Simulation summary

formula	case	theory	remark	result
V_O with added N near the a-Al₂O₃/a-InGaZnO₄ interface	within non-crystalline Al₂O₃, 0.6 Å from interface no. 1	DFT (r2SCAN)	one site in one model; a lower structure may be missing; a lower electronic state wasn't relaxed; includes a wider rearrangement of the stack; not checked against measurements	binding energy with respect to atomic N (positive = exothermic binding) at E_F = E_V of amorphous InGaZnO₄ 1.64 eV
V_O with added N near the a-SiO₂/a-InGaZnO₄ interface	within non-crystalline InGaZnO₄, 2.2 Å from interface no. 1	HISS	one site in one model; includes a wider rearrangement of the stack; not checked against measurements	binding energy with respect to atomic N (positive = exothermic binding), q = +1 → +1 3.17 eV
V_O with added N near the a-Al₂O₃/a-InGa₃Zn₂O₈ interface	within non-crystalline Al₂O₃, 1.2 Å from interface no. 1	DFT (r2SCAN)	one site in one model; includes a wider rearrangement of the stack; not checked against measurements	binding energy with respect to atomic N (positive = exothermic binding), q = +1 → +1 4.34 eV
V_O with added N near the a-Al₂O₃/a-In₃GaZn₂O₈ interface	within non-crystalline Al₂O₃, 0.4 Å from interface no. 2	HISS	one site in one model; includes a wider rearrangement of the stack; not checked against measurements	binding energy with respect to atomic N (positive = exothermic binding), q = +1 → +1 4.12 eV; binding energy with respect to atomic N (positive = exothermic binding), q = 0 → 0 4.28 eV
an O vacancy with added N near the interface of amorphous HfO2 on amorphous InGa3Zn2O8	0.2 Å into the amorphous HfO2 from interface 1	DFT (r2SCAN)	one site in one model; not checked against measurements	binding energy with respect to atomic N (positive = exothermic binding), q = 0 → 0 4.04 eV